Calculated properties

r²SCAN+rVV10 predicts that a lone hafnium adatom on the graphene surface (remark: functionals disagree on its spin) has a distance to the nearest C atom (at its lowest site) of 2.43 Å, a height above the clean surface's outermost atom (at its lowest site) of 1.95 Å, a Bader charge (at its lowest site) of 0.91 e and a magnitude of its Hirshfeld spin moment (at its lowest site) of 2.33 μB.